Simulation summary

Formula  Space group  Functional  Result
orthorhombic ScHfPd4Si2  No. 38  r²SCAN  interband imaginary permittivity ε″ at 3 eV 13; interband imaginary permittivity ε″ at 5 eV 7.7
orthorhombic LaPdSnGe  No. 63  r²SCAN  density of electronic states at εF 0.38 per eV per atom
K2ThS3  C2/m  HSE  computed minimum vertical gap between the valence and conduction bands 3.96 eV; computed band gap with SOC 3.92 eV; computed minimum vertical band gap in the presence of SOC 3.93 eV
orthorhombic Ag7SeS2F2  No. 44  r²SCAN  width of the hyperbolic frequency range 0.11 eV; average interband ε₂ between 800 and 2500 nm 5.3
monoclinic BiNbNiSe3  No. 11  r²SCAN  bismuth 6s density of states at the Fermi energy per eV per bismuth atom 0.008; bismuth 6p density of states at the Fermi energy per eV per bismuth atom 0.76; nickel 3d density of states at the Fermi energy per eV per nickel atom 0.42; niobium 4d density of states at the Fermi energy per eV per niobium atom 0.53; selenium 4p density of states at the Fermi energy per eV per selenium atom 0.16
Mg3ZrCu8  P3m1  r²SCAN  density of electronic states at εF 0.56 per eV per atom
monoclinic RbMoBr6  No. 15  r2SCAN+U+rVV10 shifted to the HSE06 gap  refractive index at 589 nm nearly parallel to a* 1.34; refractive index for 589 nm light polarised parallel to the b-axis 1.83; refractive index n for 589 nm light polarised at 3° to the c axis 2.12
Fe2NiAl  F-43m  r²SCAN  interband imaginary permittivity ε″ at 0.5 eV 6.1; interband imaginary permittivity ε″ at 0.75 eV 22; interband imaginary permittivity ε″ at 1 eV 21; interband imaginary permittivity ε″ at 1.25 eV 28; interband imaginary permittivity ε″ at 1.5 eV 22; interband imaginary permittivity ε″ at 2 eV 19
orthorhombic Cu(PF6)F  No. 74  r2SCAN shifted to the HSE06 gap  n(0) 1.38; high-frequency dielectric constant 1.90; n at 589 nm 1.39; optical birefringence (λ → ∞) 0.056; Δn at 589 nm 0.061; Abbe no. 83
monoclinic Sn3S2Br2  No. 12  HSE  computed band gap 1.4 eV
monoclinic CdZn2Te3  No. 9  GW (G0W0@r2SCAN)  computed band gap 2.2 eV
rhombohedral BiMgSc2O6  No. 146  r²SCAN  largest spin magnetic moment in an atom-centered sphere 0.17 μB